{"compound": "triclinic K₂GeSe₃", "space_group": "P-1, triclinic", "method": "ensemble Monte Carlo (on r²SCAN's valleys corrected by HSE06)", "remark": "with couplings borrowed from higher states", "drift velocity of electrons at 20 kV/cm [10⁷ cm/s]": 0.0251}
{"compound": "GaSiTe", "space_group": "R-3m", "method": "ensemble Monte Carlo (on r²SCAN's valleys corrected by HSE06)", "remark": "with couplings borrowed from higher states", "drift velocity of electrons at 20 kV/cm [10⁷ cm/s]": 0.476}
{"compound": "chalcopyrite GaCuTe₂", "method": "ensemble Monte Carlo (on r²SCAN's valleys corrected by HSE06)", "drift velocity of electrons at 20 kV/cm [10⁷ cm/s]": 0.523}